Simulation summary

orthorhombic cesium sulphate
functional: HSEsol
computed band gap: 7.1 eV

CuBaTeF (space group P4/nmm)
functional: revPBE
computed band gap: 1.1 eV
lab value: band gap = 2.3 eV (298 K, bulk sample)

CdDyCsSe3 (space group Cmcm), structure relaxed with r2SCAN+rVV10
functional: HSE06
remark: 4f levels left out
computed band gap: 3.1 eV
lab value: band gap = 2.57 eV (single crystal, (010) face)

rock-salt lanthanum monophosphide (space group Fm-3m), structure relaxed with r2SCAN+rVV10
functional: HSE06 with spin-orbit coupling
computed band gap: 0.1 eV

tephroite (dimanganese silicate)
functional: HSEsol
computed band gap: 3.7 eV

InSmBa2Te5 (space group Cmc21), structure relaxed with r2SCAN+rVV10
functional: G0W0@PBE
remark: 4f levels left out
computed band gap: 1.5 eV

ZnHoCsTe3 (space group Cmcm), structure relaxed with r2SCAN+rVV10
functional: PBEsol-1/2
remark: 4f levels left out
computed band gap: 2.5 eV
lab value: band gap = 2.12 eV (orthorhombic, approximate)

SnGa4S7 (space group Pc), r²SCAN-relaxed geometry
functional: r²SCANh
computed band gap: 3.3 eV
lab value: band gap = 3.1 eV (monoclinic)